Calculated properties

Pb6Y2HfSn2Te13 in P-1 / r²SCAN+rVV10 / incompressibility: 34 GPa
La₄GeN₃ in P2₁/m / DFT-r2SCAN / incompressibility: 95 GPa
NbWB in Cmcm / DFT-r2SCAN / incompressibility: 292 GPa
ZrTa2C3 in P63/mmc / DFT-r2SCAN / incompressibility: 292 GPa
NaAu(SO₄)₂ in P2₁/c / DFT-r2SCAN / incompressibility: 27 GPa
Li₂Ba₂AgAsTe₂ in P6₃mc / r²SCAN+rVV10 / incompressibility: 37 GPa
Zr11N16 in P-4 / DFT-r2SCAN / incompressibility: 199 GPa
Ir4SnSb3 in Pmm2 / DFT-r2SCAN / incompressibility: 177 GPa
RbMg₂AsI₂ in P4̄m2 / r²SCAN+rVV10 / incompressibility: 25 GPa
Rb₂Pt₂CuAg in Pmmn / DFT-r2SCAN / incompressibility: 41 GPa
CsPd₂Te₃ in R3̄m / r²SCAN+rVV10 / incompressibility: 25 GPa
Mg₆Cr₂RhV₉O₂₄ in C2/m / DFT-r2SCAN / incompressibility: 182 GPa